Q: What does r2SCAN give for interstitial H near the interface of orthorhombic HfO2(100) on amorphous SiO2 (3.5 Å into the orthorhombic HfO2 from interface 1, bonded to 1 O at charge +1, bonded to 3 Hf at charge -1) (remark: one site in one model; the same calculation in HSE06 missed its lab check)?
A: The thermodynamic transition level (+1/-1) with respect to the valence band maximum of orthorhombic HfO$_2$ is 3.13 eV.